First-principles data

compound	symmetry	case	functional	dilute heat of solution of Ga [eV]	solution enthalpy ΔH_sol of Ga at the solid solubility limit [eV]	ΔV_rel(Ga) [Å3]	change in heat of solution ΔH_sol on going from the elemental reference to saturation [eV]
HfGe	Pnma	dilute Ga solute	DFT (r2SCAN)	-0.17	0.13	0.0	0.29
LuGe	P-62m	dilute Ga solute	DFT (r2SCAN)	0.67	0.90	2.5	0.23
OsGe2	C2/m	dilute Ga impurity	DFT (LDA)	-0.50	-0.17	-0.4	0.33
YGe3	Cmcm	dilute Ga solute	DFT (r2SCAN)	0.02	0.17	2.9	0.15